Simulation summary

Compound	System	Method	Remark	Lower limit of log10 of the uptake rate on oxidized Cu over that on SiOCH at 150 °C	log10(r$_{ox}$-Cu/r_SiOCH) upper bound (150 °C)
(100)-oriented Cu$_{2}$O carrying 5.6 OH/nm² in bridge sites (simulating copper's native oxide) relative to methyl-capped amorphous SiO$_{2}$ carrying 2.8 Si-CH$_{3}$ and 1.4 residual OH per nm² (simulating SiOCH)	initial uptake of bis(ethylcyclopentadienyl)ruthenium with no inhibitor, 10 Pa precursor partial pressure	transition-state theory on HSE06-D3(BJ)//r²SCAN+rVV10 (no better than guessing on published processes)	r2SCAN+rVV10 missed its lab check on sticking probabilities; first steps on ideal surfaces, not a film's selectivity; one patch of a glass that a learned potential made; the limits are for a further step that takes 1 s or no time; the slab may have a lower form; this approach missed its lab check on selectivity; uptake on SiOCH may be too high; uptake on oxidised Cu may be too high	10.4	22.8